Simulation summary

SnTe3 (011) (P21/m); r²SCAN+rVV10; γ_surf: 0.35 J m⁻²